{"compound": "NiPt", "space_group": "Pm-3m", "system": "P = 1.5 GPa", "method": "SevenNet-0 (machine-learned potential)", "single-crystal elastic constant C11 [GPa]": 177.2, "single-crystal elastic constant C12 [GPa]": 235.8, "single-crystal elastic constant C44 [GPa]": 77.62}
{"compound": "InGa2AlS6", "space_group": "R3", "method": "MACE-MPA-0 (machine-learned potential)", "single-crystal elastic constant C44 [GPa]": 12.52, "isotropic Poisson ratio (VRH)": 0.376, "longitudinal acoustic velocity (polycrystalline average) [km/s]": 5.133, "polycrystalline transverse sound velocity [km/s]": 2.286, "Debye temperature derived from elastic moduli [K]": 285.2}
{"compound": "Fe4PtNi2", "space_group": "R-3m", "system": "fixed Fe4CoNi2 cell", "method": "GGA-PBE", "N(E) within ~0.2 eV of E_F [states/eV per atom]": 1.083, "electron spin polarization in an energy window around E_F [%]": -64.13, "maximum local spin moment [μB]": 2.718}
{"compound": "IrCu", "space_group": "Pm-3m", "method": "BLYP", "calculated bandgap energy [eV]": 0.00}
{"compound": "In2Al2As3P", "space_group": "Pm", "method": "PET-MAD-S 1.6 (machine-learned potential)", "ΔH_f [eV atom⁻¹]": -0.50}
{"compound": "HfTi6C7", "space_group": "R-3m", "system": "at 4 GPa", "method": "GGA-PBE", "atomic volume [Å3/atom]": 10.4}
{"compound": "Hg3Zn5O8", "space_group": "Pm", "method": "MACE-MPA-0+D3(BJ) (machine-learned potential)", "ΔH_f [eV atom⁻¹]": -1.09}
{"compound": "VTiSi2", "space_group": "Pmmm", "method": "GGA-PBE", "atomic volume [Å3/atom]": 13.8}
{"compound": "PdPtGeSi", "space_group": "Pm", "system": "P = 7.5 GPa", "method": "GGA-PBE", "a [Å]": 5.637, "unit cell dimension b [Å]": 3.559, "cell length c [Å]": 6.093, "theoretical density [g/cc]": 10.93, "mean NN distance [Å]": 2.448, "shortest bond length from Pt to its first coordination sphere [Å]": 2.416}
{"compound": "TaW", "space_group": "Cmme", "method": "GGA-PBE", "a [Å]": 3.236, "unit cell dimension b [Å]": 4.629, "cell length c [Å]": 9.126, "theoretical density [g/cc]": 17.73, "mean NN distance [Å]": 2.754}
{"compound": "Cu2InGaO4", "space_group": "P2/m", "system": "-2% uniaxial strain along [100]", "method": "PBEsol+D3(BJ)", "average electron effective mass [mₑ]": 0.49}
{"compound": "WTiS2Te2", "space_group": "P-6m2", "method": "PBE+D3(BJ)", "theoretical density [g/cc]": 7.349, "mean NN distance [Å]": 2.583, "a [Å]": 3.404, "cell length c [Å]": 12.41, "avg. NN distance at the Ti site (6 neighbors) [Å]": 2.455}